First-principles data

trigonal RuIr in P-3m1, (0001) in-plane biaxial strain of -2% / vdW-DF / V/N 14.3 A^3/atom
orthorhombic Sr2Co2In in Immm, in the ferromagnetic phase / DFT-PBEsol / V/N 22.6 A^3/atom
monoclinic In3PAsSb in Pm, (001) in-plane biaxial strain of -2% / DFT-r2SCAN / V/N 28.8 A^3/atom
Mo16AgAu in C2/m, -1.6% uniaxial strain along [100] / DFT-r2SCAN / V/N 15.8 A^3/atom
tetragonal Co2NiPd in P4/nmm / DFT (LDA) / V/N 11.2 A^3/atom
monoclinic Zr2VCo2Cu in C2/m / r²SCAN+rVV10 / V/N 14.3 A^3/atom
rhombohedral KLaIn2Cl6 in R3 / DFT-HSE06 / V/N 36.2 A^3/atom
Ag3SiTe4 in I-42m / PET-OMat-S (machine-learned potential) / V/N 31.2 A^3/atom
MgCu4Sn-type MgYNi4, uniaxially strained by +1% along [110] / DFT-r2SCAN / V/N 14.0 A^3/atom
Ba2TlSbO6 in P4/mmm, P4/mmm order with 33% unlike pairs / DFT-PBEsol / V/N 15.1 A^3/atom
orthorhombic Cr2Co3Ir3 in Fmmm / PET-OMat-S (machine-learned potential) / V/N 12.4 A^3/atom
monoclinic Ru3Ni3Ge2Si2 in Cm / DFT-r2SCAN / V/N 13.7 A^3/atom